Cu(CH3C(O)CHC(CH2)O)(P(CH3)3) adsorbed on Al/Cu-terminated θ-CuAl2(101) was studied in rev-vdW-DF2 (remark: some starts fell apart, so it may be short-lived), where its longest C–O bond in the adsorbed species equals 1.34 angstrom, its d(Cu–P) in the adsorbate equals 2.29 angstrom and its longest C–P bond in the adsorbed species equals 1.84 angstrom.
The nitrogen–vacancy complex (N_S–V_S) in tungstenite (tungsten(IV) sulfide) (P6₃/mmc) (2H polytype, at the measured lattice, charge -1, C1 symmetry, local vibrational mode: the 3rd highest of 4) was studied in r²SCAN, where its kinetic energy distribution (KED) fraction for the N atom in the defect equals 0.94 and its tilt of the defect N atom's oscillation direction away from the c-axis equals 77 deg.
Within r2SCAN ΔSCF on r2SCAN+rVV10 geometries, an F atom (in F4S, which has no bond to the surface; bonded to S; one of 2 alike) of reacted SF6 (split into F4S (with no bond to the surface) and 2 × F (on Si)) on (NH₂ + H)/Si(100)-(2×1) (one pair per dimer, all NH₂ on one side of the row) (adsorbate coverage of 0.85 per nm²) (remark: not checked against measurements; other products may be lower) is found to have a ΔBE_initial(F 1s) vs. F bonded to S in SF₆(g) of -0.43 eV.
Within rev-vdW-DF2//r2SCAN+rVV10, the etch step (*O)2Si(CH3)2 + H2O(g) → (*O)2Si(CH3)(OH) + CH4(g) (H2O replacing CH3) on a-SiO₂ with 4.1 Si-CH₃ groups/nm² (Si site, starting coordination 2 O (1.64, 1.65 Å) + 2 C (1.84, 1.85 Å), rupture of the 1.85 Å bond, lateral cell area 1.45 nm²) (remark: not checked against measurements; one patch of a glass that a learned potential made; one site of one small amorphous model) is found to have an adsorption energy E_ads before reaction (negative = exothermic) of -0.41 eV.
Intact adsorbed hexafluoroacetylacetone (enol) on TiN(111) with a complete NH monolayer at the would-be N positions (adsorbate coverage of 1.08 per nm²) was studied in r2SCAN on r2SCAN+rVV10 geometries (remark: an idealized termination; a bond of the surface opens), where its work function after adsorption equals 4.61 eV.
Within HSE06, the beryllium–sulfur complex (Be_Si–S_C) in 4H-carborundum (4H polytype, charge +1, spin 1/2, on the hexagonal site of Si and the quasi-cubic site of C, about C1 symmetry, nucleus: C with 4 Si at 1.88 to 1.90 Å, 2.97 Å from the atom with the most spin) is found to have a smallest-magnitude principal component of the carbon-13 HFC tensor of 3.89 MHz, an intermediate-magnitude principal value of the ¹³C hyperfine tensor of 4.08 MHz, a largest-magnitude principal component of the carbon-13 HFC tensor of 28.4 MHz and a core-polarization correction to the ¹³C Fermi-contact hyperfine coupling of -9.10 MHz.
the reaction Ni(tmeda)Cl2* → NiCl2* + tmeda* on Al/Ni-terminated NiAl(110) precovered with 5.5 C2H5 per nm² (1.64 nm² cell, tmeda: tetramethylethylenediamine) was studied in RPBE//rev-vdW-DF2 (remark: the layer has a lower arrangement that the search missed; the search may have missed a lower arrangement of the layer; DFT didn't follow the whole path; may be bound too weakly, as this method favours another spin; the reactant is unbound in this method, so this means little), where its forward activation barrier from the adsorbed reactant equals 0.54 eV.
Within r2SCAN+rVV10//rev-vdW-DF2, the elementary reaction SiI₃CH₃* → CH₃* + SiI₃* on the Sc–Si termination of ScSi(010) (indices for a cell with c < a < b) (remark: the same calculation in rev-vdW-DF2 missed its lab check; it probably has a faster way to split; only an estimate, as no saddle converged; a reactant or product has no intact minimum) is found to have a transition-state energy relative to the gas-phase reactant of -1.02 eV.
Substitutional cobalt on the zinc site (Co_Zn) in sphalerite (zinc(II) sulfide) (spin state with total moment 3 μB for defect charge 0 and 2 μB for defect charge -1) was studied in HISS (remark: such values missed their lab check), where its vertical emission energy for recombination of a conduction band electron with the defect in charge state 0 equals 0.31 eV, its vertical photoionisation energy for electron release from charge state -1 equals 0.87 eV, its vertical PL energy, valence band hole captured by the defect at q = -1 equals 3.06 eV and its vertical excitation energy from the VBM to the defect level, initial charge state 0 equals 3.61 eV.
NO on Se's site in free-standing monolayer 2H-MoSe2 was studied in HSE06 (remark: the same atoms are lower as another defect; a charge is only barely stable; such values missed their lab check), where its (1+/0) charge transition level above the VBM equals 0.14 eV, its (1+/0) charge transition level below the CBM equals 1.84 eV and its ε(+1/0) − E_vac equals -5.58 eV.
Within transition-state theory on RPBE, an isolated Mo adatom at the B-type step (triangular microfacet) on Co(0001) (remark: the same calculation in r2SCAN+rVV10 missed its lab check on barriers; the search for paths was incomplete; a saddle lies slightly off the traced path) is found to have a k_terrace per path for hopping (T = 25 °C) of 6.8e+07 s⁻¹, a k_terrace per path for hopping (T = 100 °C) of 5.9e+08 s⁻¹, a k_terrace per path for hopping (T = 250 °C) of 6.9e+09 s⁻¹ and a k_terrace per path for hopping (T = 400 °C) of 2.7e+10 s⁻¹.
Within r²SCAN, cubic CuBe(211) (Pm-3m) (16.4 Å thick slab, relaxed (1×1) surface cell, cleaved between planes 1.09 Å apart, both surfaces terminated by Cu and Be) is found to have an electron work function of 4.49 eV.